{"compound": "Rh at the Σ7 symmetric tilt grain boundary of bcc Mo with boundary plane (321) and tilt axis [-111]", "system": "one segregated atom for every 0.93 nm² of boundary", "method": "r²SCAN", "remark": "only its sign was checked against measurements", "Rice-Wang change in work of separation per solute atom, solute at its most stable site on either fracture surface (negative if embrittling) [eV]": -0.13, "change in ideal work of separation per area, solute in its most stable free-surface site on either side [J m⁻²]": -0.02}
{"compound": "hafnium at the Σ7 (21-30)[0001] symmetric tilt grain boundary in hcp ruthenium", "system": "one segregated atom for every 0.61 nm² of boundary", "method": "RPBE", "remark": "only its sign in r2SCAN was checked against measurements; the host has moments that may be an artifact", "Rice-Wang change in work of separation per solute atom, solute left in its as-cleaved position (negative if embrittling) [eV]": 0.61}